DFT results

compound  space group  system  functional  remark  E_vac − EF [eV]
MoPd2Au2  P-3m1  (10-10) surface, 4.8 Å film  r2SCAN+SOC  -  4.89
Ti4FeRh (101)  P4/mmm  5.7 Å slab  GGA-PBEsol  -  3.28
Ni7Al (100)  I4/mmm  7.0 Å slab  r2SCAN+rVV10  -  4.89
NaSnBr3  -  S substituting for Br (next to 3 Na and 3 Sn) in a sheet, 1 in 12  r2SCAN+D3(BJ)+SOC  doubtful  6.03
Ti6PtTe2  P-62m  (10-10) surface, 18.7 Å film  HISS  -  3.90
Ti4VGa5  P4/mmm  (101) surface, 8.1 Å film  GGA-PBEsol  -  4.00
BaRhIrSn2  I-4m2  (100) surface, 4.4 Å film  r2SCAN+SOC  -  3.78
Rh2Sn  Pnma  (110) surface, 10.0 Å film  BEEF-vdW  -  4.66
V2Mo5 (001)  C2/m  20.4 Å slab  HSE06  -  3.69
GdPdAl  -  (10-10) film, about 12 Å thick, with Y for the outermost Gd  HSE06  -  2.96
AgAl (100)  C2/m  12.2 Å slab  HSE06  -  4.36
LaAuGaAl2  -  thin (100)-oriented layer, t_film ≈ 9 Å, surface ∥ parent {100}_tet  HSE06  -  4.11